Simulation summary

At the MACE-MPA-0 (machine-learned potential) level, SnZrBa<sub>2</sub>O<sub>6</sub> (P4/mmm, No. 123) (+2.4% biaxial strain in the (001) plane) shows a cell volume per atom of 15.6 Å3/atom.
In experiments on GaInO3 (C2/m), the band gap is 3.3 eV (β-Ga2O3 type, approximate). At the DFT-PBEsol level, GaInO<sub>3</sub> (C2/m, No. 12) shows a computed energy band gap of 1.39 eV.
According to HSE06@PBE, SnSi3O8 (C2/m) has a computed energy band gap of 5.36 eV.
According to PBEsol+D3(BJ), a sheet of BiSbTe3 (-0.5% biaxial strain in its plane) has a valence band maximum below the vacuum level of 4.94 eV.